Compound & Space group & Case & Method & Remark & Result \\
\hline
NbSSe & - & sheet & DFT (PBE) & doubtful & vacuum work function 5.7 eV \\
BiMg & P$\bar{6}$m2, No. 187 & biaxially strained by +1% in the (0001) plane & r2SCAN meta-GGA & - & average DOS within approximately ±0.4 eV of the Fermi level 0.491 states/eV per atom \\
(110) fluorite-type LaH$_{2}$ surface & - & film 9.9 angstroms in thickness & DFT (PBEsol) & - & geometric slab thickness excluding atomic radii 7.837 Å; minimum interatomic distance 2.289 Å \\
hexagonal niobium tungsten telluride (NbWTe4) & No. 187 & neutral Vac_Te (next to 3 Nb), calculated in a cell of 24 atoms & r2SCAN meta-GGA & - & average DOS within approximately ±0.4 eV of the Fermi level 0.229 states/eV per atom \\